Within PBEsol, Ru2Cr [#12] (biaxial ε∥ = -1.2%, (001) plane) is found to have a DOS within ~0.2 eV of EF of 1.020 states/eV per atom, an energy relative to the unstrained structure of 7.783 meV per atom and an average in-plane normal stress (+ tensile, − compressive) of -7.612 GPa.
YPb2SbO6 [#225] was studied in HSE06, where its reflectivity R(λ = 589 nm) equals 14.85 %, its refractive index n (λ = 589 nm) equals 2.254, its absorption index k at 589 nm equals 0.000, its refractive index n (λ = 193 nm) equals 2.461 and its absorption index k at 193 nm equals 1.127.
FeCaOTe [#11] was studied in PBEsol, where its largest local spin magnetic moment μ_spin equals 3.115 μ_B.
Within HSE06, ZnSb2O6 [C2/m] (at 15 GPa) is found to have an a-axis length of 9.629 Å, a unit-cell parameter b of 3.717 Å, a unit-cell edge length c of 6.204 Å, a density of 6.769 g cm⁻³, an average nearest-neighbor distance of 1.890 Å and a minimum first-shell distance around Zn of 1.904 Å. Experimentally, ZnSb2O6 (ordonezite, P42/mnm) at ambient pressure has a density of 6.64 g/cm³.
SnZrSi2O8 [#82] (biaxial ε∥ = -1.5%, (001) plane) was studied in r2SCAN, where its me* equals 0.52 m_0.
Within r2SCAN, Zn2CuMgO4 [#121] (at 4 gigapascals) is found to have a net spin moment of 0.1 μB/atom.
Within PET-OMat-S (machine-learned potential), WLi8Se3O16 [#3] is found to have a G_VRH of 42.42 GPa, a Hill Young's modulus EH of 106.5 GPa, a Poisson's ratio (Voigt–Reuss–Hill average) of 0.256, a longitudinal wave speed cL in a polycrystal of 5.564 km s⁻¹, a polycrystalline shear wave velocity of 3.188 km s⁻¹ and a θD from the mean sound velocity of 483.0 K.
Au3Mn [#139] was studied in r2SCAN (remark: not the ground state), where its polycrystalline shear wave velocity equals 1.345 km s⁻¹ and its θD from the mean sound velocity equals 176.3 K.
fcc Ar [#225] (at 3 gigapascals) was studied in r²SCAN+D3(BJ) (remark: doubtful), where its hole eff. mass (directional harmonic avg.) equals 1.683 m_0.
Ti3MoCo2Cu2 [P4mm] was studied in PBEsol, where its ΔHf equals -0.1 eV/atom.
Sn2CuAs3 [#9] (+4.5% shear deformation between [100] and [010]) was studied in r2SCAN, where its average nearest-neighbor distance equals 2.458 Å, its minimum first-shell distance around As equals 2.362 Å and its maximum first-shell As–neighbour separation r_max equals 2.682 Å.
Within HSE06, simple cubic BiBaO3 (at 2 gigapascals) is found to have a calculated band gap of 0.0 eV.
Within HSE06, MoZr2Ge2 [#127] is found to have a ΔHf of -0.8 eV/atom.
BaH4O2Br2 [#12] (using the SrH4O2Br2 cell parameters) was studied in HSE06+BSE, where its ground-state direct-exciton binding energy equals 1.320 eV, its lowest bright exciton energy equals 4.980 eV and its BSE refractive index at 589 nm equals 1.760. Experimentally, unstrained BaH4O2Br2 (monoclinic, C2/c) has a refractive index of 1.7266 (anisotropic crystal).
Within r2SCAN, TaTlCsCl6 [#156] (biaxial ε∥ = +1.5%, (0001) plane) is found to have an a-axis length of 7.216 Å, a unit-cell edge length c of 5.954 Å, a density of 4.521 g cm⁻³, an average nearest-neighbor distance of 2.634 Å, a minimum first-shell distance around Tl of 3.230 Å and a maximum first-shell Tl–neighbour separation r_max of 3.624 Å.
AlGa2N2P [#186] (uniaxially strained by -4.5% along [1-100]) was studied in LAK, where its calculated band gap equals 0.0 eV.
C8H6N2S6 [#14] (at 2 gigapascals) was studied in r2SCAN, where its me* equals 0.51 m_0.
Within MACE-MPA-0+D3(BJ) (machine-learned potential), As2SeS2O2 [#15] is found to have a G_VRH of 16.41 GPa, a Hill Young's modulus EH of 41.15 GPa and a Poisson's ratio (Voigt–Reuss–Hill average) of 0.254.
Mo5Ti3 [#123] (+2.4% biaxial strain in (110), no Poisson relaxation) was studied in r2SCAN, where its DOS within ~0.2 eV of EF equals 1.135 states/eV per atom, its energy relative to the unstrained structure equals 22.29 meV per atom and its average in-plane normal stress (+ tensile, − compressive) equals 8.751 GPa.
C18H19Br2FeN6O3S2 [#9] was studied in rVV10 (remark: doubtful: the run may have ended in a false, metastable or unconverged electronic or spin state), where its G_VRH equals 3.87 GPa, its Hill Young's modulus EH equals 10.65 GPa and its largest local spin magnetic moment μ_spin equals 3.641 μ_B.
Within HSE06, Sn4PdNiOs2Ta4 [#82] is found to have a calculated smallest direct gap of 1.271 eV and a hole eff. mass (directional harmonic avg.) of 0.758 m_0.
Within vdW-DF, BaCuZnAl [R3m] is found to have a DOS within ~0.2 eV of EF of 0.591 states/eV per atom and a mean magnitude of the group velocity on the Fermi surface of 4.722 10⁵ m/s.
CSe2 [#136] (at 2 gigapascals) was studied in rVV10, where its volume per atom equals 25 Å^3/atom.
Within HSE06, SnCoMnHf [#216] is found to have a wavenumber of the lowest-lying optical phonon at the Brillouin zone centre (negative if imaginary) of 176.7 cm-1.